Simulation summary

* tetragonal Mg3RhAg2 [P4/mmm]: r²SCAN+rVV10 DOS within ~0.4 eV of E_F 0.291 states/eV per atom
* SnPt4Se10 [P-3m1], Ga substituting for Sn, 1 in 4: r²SCAN DOS within ~0.4 eV of E_F 0.152 states/eV per atom
* hexagonal ordered Hf2CSi0.5Ge0.5 [P-6m2], neutral hafnium-site vacancy (site 2 of 2), 32-atom cell: HSE12 DOS within ~0.4 eV of E_F 0.222 states/eV per atom
* Nb5Te4 [I4/m], Sb substituting for Nb (7-fold site), 1 in 15: HSE DOS within ~0.4 eV of E_F 0.357 states/eV per atom